hexagonal BaAlGe in P-6m2, under +2.25% of biaxial strain in the (0001) plane (on the ordered crystal's own axes) / WC / DOS near E_F (about ±0.4 eV): 0.548 states/eV per atom
tetragonal CeNi2Ge2 in I4/mmm, (100) surface plane, 4.1 Å film / DFT (PBEsol) / average nearest-neighbor distance: 2.385 Å / vertical distance between the film's topmost and bottommost nuclei: 2.658 Å / shortest interatomic distance: 2.324 Å
CuSbS2 in Pnma, P substituting for S (3-fold site), 1 in 16 / DFT (PBEsol) / a: 6.025 Å / length of lattice vector b: 3.756 Å / c-axis length: 14.13 Å / doped-site bond distance d_avg, averaged over the 3 nearest neighbours: 2.351 Å / ΔV_atom/V_atom: -0.151 %
trigonal ordered W0.75Mo0.25S1.5Se0.5 in P3m1, neutral W vacancy defect (site 2 of 3), 36-atom cell / PBE+D3(BJ) / average outward displacement of the defect's nearest neighbors: -0.034 Å / maximum host-atom displacement: 0.126 Å
Fe2Co3NiO8 in R-3m / DFT (PBEsol) (remark: doubtful) / V/N: 9.4 Å3/atom
rhombohedral RbO3Br in R3m, (11-20) surface plane, 12.3 Å film / DFT (r2SCAN) / average nearest-neighbor distance: 1.919 Å / vertical distance between the film's topmost and bottommost nuclei: 11.45 Å / shortest interatomic distance: 1.653 Å
trigonal ordered In0.5Ga0.5P0.5As0.5 in P3m1 / DFT (PBEsol) / V/N: 24.0 Å3/atom
GeO2 (germanium dioxide), (001) surface slab, about 9 Å thick, with Te for the outermost O / rev-vdW-DF2 / DOS near E_F (about ±0.2 eV): 0.375 states/eV per atom
AlN in Fm-3m, (001) surface, 4.0 Å film / DFT (r2SCAN) / conduction band minimum below the vacuum level: 1.56 eV; vs measured: AlN (P63mc): electron affinity 1.9 eV
BaSi in Cmcm, (001) surface, 10.2 Å film / rSCAN / work function φ: 2.55 eV
CuPt-ordered Ga2AsSb in R3m, (11-20) surface, 6.4 Å film / DFT (r2SCAN) (remark: doubtful: it includes the strain energy of another functional's geometry) / specific surface energy: 0.62 J/m2
Pd2CdHg3Al2 in Pm / MACE-MPA-0 (machine-learned potential) / isotropic aggregate V_S: 1.097 km/s / elastic Debye temperature θ_D: 136.1 K
rhombohedral ordered AlP0.5Sb0.5 in R3m, (11-20) surface plane, 10.3 Å film / MACE-MPA-0 (machine-learned potential) / specific surface energy: 0.51 J/m2
NiSi2P3, (010) surface slab, about 11 Å thick (on the ordered crystal's own axes) / DFT (PBEsol) / a: 3.499 Å / length of lattice vector b: 5.283 Å / average nearest-neighbor distance: 2.237 Å / geometric thickness (center to center of the outermost atoms): 10.05 Å
tetragonal ordered Sc0.5In0.5N in P4/mmm, (110) surface plane, 4.5 Å film / PET-MAD-S 1.6 (machine-learned potential) / specific surface energy: 1.08 J/m2
HfRu, (110) film, about 9 Å thick / DFT (PBEsol) / DOS near E_F (about ±0.2 eV): 0.612 states/eV per atom